Calculated properties

Experimentally, BaTiO3 (P4mm) has an electron mass of 6.5 m_e (n-type). According to PBEsol, rhombohedral BTO (ε_biax = +1% in the (0001) plane) has an electron effective mass m* of 1.20 m_e.
According to MACE-MPA-0 (machine-learned potential), LaNbO4 in P2/c has an enthalpy of formation of -3.27 eV per atom.